Computed values

Task: estimate the r2SCAN + spin-orbit coupling result for Sb2Te5 [C2/m] (remark: The undoped crystal's own electrons and holes change the coefficient by 10 μV/K or more up to 10¹⁹ per cm³ at 600 K and up to 10¹⁹ at 900 K, and the second set's often at heavier doping and lower temperature too. Those values, of which some even have their sign reversed, hang on the gap, and on giving electrons and holes the same relaxation time. r2SCAN usually makes a gap too narrow. HSE06 gives these bands a gap of 0.49 eV).
Answer: undoped electrical conductivity over relaxation time along the best-conducting direction at 300 K 0.0086 ×10¹⁸ per Ω m s, undoped electrical conductivity over relaxation time along the best-conducting direction at 600 K 0.47 ×10¹⁸ per Ω m s, undoped electrical conductivity over relaxation time along the best-conducting direction at 900 K 2.3 ×10¹⁸ per Ω m s, second-largest principal value of intrinsic σ/τ at 300 K 0.0065 ×10¹⁸ per Ω m s, second-largest principal value of intrinsic σ/τ at 600 K 0.31 ×10¹⁸ per Ω m s and second-largest principal value of intrinsic σ/τ at 900 K 1.4 ×10¹⁸ per Ω m s

Task: estimate the HSE06 + spin-orbit coupling result for AgIn5Se8 [P-42m].
Answer: ratio of a-axis electrical conductivity to relaxation time at 900 K without doping 0.0084 ×10¹⁸ per Ω m s and intrinsic electrical conductivity in the c direction divided by the relaxation time at 900 K 0.0064 ×10¹⁸ per Ω m s

Q: What does HSE06 + spin-orbit coupling give for PtAu2F6 [P2_1/c]?
A: The undoped electrical conductivity over relaxation time along the best-conducting direction at 900 K is 0.0036 ×10¹⁸ per Ω m s, the second-largest principal value of intrinsic σ/τ at 900 K is 0.00069 ×10¹⁸ per Ω m s and the σ3/τ (undoped, 900 K) is 0.00014 ×10¹⁸ per Ω m s.

Q: What does r2SCAN + spin-orbit coupling give for BaCu2SiS4 [I222]?
A: The ratio of a-axis electrical conductivity to relaxation time at 900 K without doping is 0.00069 ×10¹⁸ per Ω m s, the relaxation-time-normalized electrical conductivity of the undoped crystal parallel to the b axis at 900 K is 0.00076 ×10¹⁸ per Ω m s and the intrinsic electrical conductivity in the c direction divided by the relaxation time at 900 K is 0.00096 ×10¹⁸ per Ω m s.

Q: What does HSE06 + spin-orbit coupling give for silver arsenate (Ag3AsO4) [R3c]?
A: The ratio of a-axis electrical conductivity to relaxation time at 900 K without doping is 0.0021 ×10¹⁸ per Ω m s and the intrinsic electrical conductivity in the c direction divided by the relaxation time at 900 K is 0.0026 ×10¹⁸ per Ω m s.

Task: estimate the r2SCAN + spin-orbit coupling result for YMoN3 [P21/m].
Answer: undoped electrical conductivity over relaxation time along the best-conducting direction at 900 K 0.0010 ×10¹⁸ per Ω m s, second-largest principal value of intrinsic σ/τ at 900 K 0.00087 ×10¹⁸ per Ω m s and σ3/τ (undoped, 900 K) 0.00047 ×10¹⁸ per Ω m s

Q: What does r2SCAN + spin-orbit coupling give for strontium hexaboride (SrB6) [Pm-3m] (remark: The undoped crystal's own electrons and holes change the coefficient by 10 μV/K or more up to 10¹⁹ per cm³ at 300 K, up to 10²⁰ at 600 K and up to 10²⁰ at 900 K, and the second set's often at heavier doping and lower temperature too. Those values hang on the gap, and on giving electrons and holes the same relaxation time. r2SCAN usually makes a gap too narrow. HSE06 gives these bands a gap of 0.41 eV)?
A: The undoped electrical conductivity over relaxation time at 300 K is 1.8 ×10¹⁸ per Ω m s, the undoped electrical conductivity over relaxation time at 600 K is 6.0 ×10¹⁸ per Ω m s and the undoped electrical conductivity over relaxation time at 900 K is 12 ×10¹⁸ per Ω m s.

Task: estimate the r2SCAN + spin-orbit coupling result for NdAuGe [P63mc] (remark: The undoped crystal's own electrons and holes change the coefficient by 10 μV/K or more up to 10²⁰ per cm³ at 300 K, up to 10²¹ at 600 K and up to 10²¹ at 900 K, and the second set's often at heavier doping and lower temperature too. Those values, of which some even have their sign reversed, hang on the overlap, and on giving electrons and holes the same relaxation time. r2SCAN can close a real gap).
Answer: undoped electrical conductivity over relaxation time at 300 K 83 ×10¹⁸ per Ω m s, undoped electrical conductivity over relaxation time at 600 K 85 ×10¹⁸ per Ω m s and undoped electrical conductivity over relaxation time at 900 K 88 ×10¹⁸ per Ω m s

Q: What does HSE06 + spin-orbit coupling give for GaAl2Sb3 [Cc]?
A: The undoped electrical conductivity over relaxation time along the best-conducting direction at 900 K is 0.0032 ×10¹⁸ per Ω m s, the second-largest principal value of intrinsic σ/τ at 900 K is 0.0029 ×10¹⁸ per Ω m s and the σ3/τ (undoped, 900 K) is 0.0028 ×10¹⁸ per Ω m s.

Q: What does r2SCAN + spin-orbit coupling give for lanthanum fluoride selenide (LaSeF) [P-6m2]?
A: The undoped electrical conductivity over relaxation time at 900 K is 0.00022 ×10¹⁸ per Ω m s.

Task: estimate the r2SCAN + spin-orbit coupling result for InRhO3 [Pnma] (remark: The undoped crystal's own electrons and holes change the coefficient by 10 μV/K or more up to 10¹⁹ per cm³ at 900 K, and the second set's often at heavier doping and lower temperature too. Those values, of which some even have their sign reversed, hang on the gap, and on giving electrons and holes the same relaxation time. r2SCAN usually makes a gap too narrow. HSE06 gives these bands a gap of 2.17 eV).
Answer: undoped electrical conductivity over relaxation time at 600 K 0.0011 ×10¹⁸ per Ω m s and undoped electrical conductivity over relaxation time at 900 K 0.048 ×10¹⁸ per Ω m s

Task: estimate the r2SCAN + spin-orbit coupling result for ScPt2Si [Cmcm] (remark: The undoped crystal's own electrons and holes change the coefficient by 10 μV/K or more up to 10²¹ per cm³ at 300 K, up to 10²¹ at 600 K and up to 10²¹ at 900 K, and the second set's often at heavier doping and lower temperature too. Those values hang on the overlap, and on giving electrons and holes the same relaxation time).
Answer: undoped electrical conductivity over relaxation time at 300 K 260 ×10¹⁸ per Ω m s, undoped electrical conductivity over relaxation time at 600 K 260 ×10¹⁸ per Ω m s and undoped electrical conductivity over relaxation time at 900 K 260 ×10¹⁸ per Ω m s